First-principles data

Hf2 Te8 Ti1 Zr1 (C2/m, monoclinic) / r2SCAN+rVV10 / DOS within ~0.4 eV of E_F 0.316 states/eV per atom
Ce1 Na1 Se2 (R-3m, rhombohedral) / MS0 (remark: doubtful: it includes the strain energy of another functional's geometry) / ΔH_f -1.82 eV atom⁻¹
L12 MnNi3 (311) surface (Pm-3m, cubic), 6.3 Å film / PBEsol / DOS within ~0.2 eV of E_F 1.327 states/eV per atom / degree of spin polarisation around E_F -22.08 % / largest single-site spin moment (m_max) 3.742 Bohr magnetons
Cu1 La3 O6 (Cmc21, orthorhombic), neutral vacant O site (site 2 of 4), 40-atom cell, from the pure elements / r2SCAN+rVV10 (remark: doubtful: it includes the strain energy of another functional's geometry) / E_form 1.20 eV
N4 Ti1 V3 (Pm-3m, cubic) / PBEsol+SOC / DOS within ~0.4 eV of E_F 0.771 states/eV per atom
Al5 Ni2 Ta1 (100) surface (I4/mmm, tetragonal), 7.9 Å film / PBEsol / surface energy per unit area 1.91 J/m^2
Ba2 Mn1 O6 U1 (Fm-3m, cubic), U-site W, 1 in 4 / r2SCAN / net magnetic moment of the simulation cell (spin only) 20 Bohr magnetons / largest single-site spin moment (m_max) 4.285 Bohr magnetons
ordered Cs0.5Li0.5I (P4/nmm, tetragonal), neutral interstitial I, 64-atom cell / PBEsol+D3(BJ) / calculated largest gap near E_F 3.307 eV / calculated HOMO-LUMO energy gap ΔE_HL 0.000 eV
Br1 La5 Sb3 (P63/mcm, hexagonal), neutral vacant Br site, 36-atom cell / HSE06 / DOS within ~0.4 eV of E_F 0.644 states/eV per atom
NbPt2, (110) film, about 10 Å thick, with Ti for the outermost Nb / LDA / DOS within ~0.2 eV of E_F 0.560 states/eV per atom
La1 N3 Nb1 Zr1 (010) surface (P21/m, monoclinic), 9.9 Å film / WC (remark: doubtful: it includes the strain energy of another functional's geometry) / surface energy per unit area 2.17 J/m^2
ordered Sn0.6Si0.4 (Imma, orthorhombic), neutral vacant Si site (site 1 of 2), 30-atom cell / r2SCAN (remark: doubtful: a label or description may not fit the structure that was computed) / average outward displacement of the defect's nearest neighbors -0.499 angstrom
SnSe (I4/m), Al substituting for Sn, 1 in 12 / HSE06 (remark: doubtful: it includes the strain energy of another functional's geometry) / substitutional energy -0.08 eV
ordered AlAs0.8Sb0.2 (Cm, monoclinic), As-site Si (site 2 of 4), 1 in 20 / LDA (remark: doubtful: it includes the strain energy of another functional's geometry) / substitutional energy 1.93 eV
Au2Cu2SnBi (I4mm) / GAM / DOS within ~0.4 eV of E_F 0.343 states/eV per atom
cubic antiperovskite La3AlN / r2SCAN+SOC / DOS within ~0.4 eV of E_F 0.518 states/eV per atom
Rh1 Sc3 (001) surface (Pnma, orthorhombic), 9.0 Å film / HSE06 (remark: doubtful: it includes the strain energy of another functional's geometry) / surface energy per unit area 1.46 J/m^2
Sb2 Se3, sheet / PBEsol / EA 3.96 eV
Au1 Co2 Zr2 (100) surface (P4/mbm, tetragonal), 10.3 Å film / r2SCAN+rVV10 / DOS within ~0.2 eV of E_F 1.055 states/eV per atom
Lu1 Po2 Tl1 (11-20) surface (R-3m, rhombohedral), 4.4 Å film / PBEsol / surface energy per unit area 0.35 J/m^2
Mo1 Nb2 Zr1 (110) surface (P4/mmm, tetragonal), 4.6 Å film / HSE06 / E_vac − E_F 4.29 eV
C2 Ti1 Zr2 (C2/m, monoclinic) / PBEsol / K_0 177 GPa
O3 Te1 (R-3c, rhombohedral), Te-site vanadium, 1 in 8 / TASK / net magnetic moment of the simulation cell (spin only) 1 Bohr magnetons / largest single-site spin moment (m_max) 0.141 Bohr magnetons
GeSi7 (R-3m), B substituting for Si (next to 6 Si), 1 in 28 / HSE06 / DOS within ~0.4 eV of E_F 0.383 states/eV per atom
Ag2 Ba1 Ge1 S3 Se1 (Cm, monoclinic) / PBEsol / ΔH_f -0.77 eV atom⁻¹
F1 O1 V1 (001) surface (P41212, tetragonal), 9.1 Å film / HSE06 / net magnetic moment μ 0.67 μB/atom
Ca4 Mg1 (100) surface (I4/m, tetragonal), 9.6 Å film / PBEsol / surface energy per unit area 0.61 J/m^2
B1 C4 Cs1 N4 (C2/c, monoclinic), B-site Ge, 1 in 4 / LDA (remark: doubtful: it includes the strain energy of another functional's geometry) / substitutional energy 4.51 eV
Ge4 S3 Se4 Te1 (P1, triclinic) / rev-vdW-DF2 / hole effective mass (harmonic mean over directions) 0.500 m_0
O6 Rh1 Ru1 Sr2 (R-3, rhombohedral), neutral H in an interstitial position, 30-atom cell / r2SCAN / net magnetic moment of the simulation cell (spin only) 8 Bohr magnetons / largest single-site spin moment (m_max) 1.564 Bohr magnetons
Ag8Cu (P-1), (001) surface, 12.2 Å film / r2SCAN / E_vac − E_F 4.11 eV
Ca2Cu2AsSb (P-6m2) / r2SCAN+rVV10 / average volume per atom 21.3 A^3/atom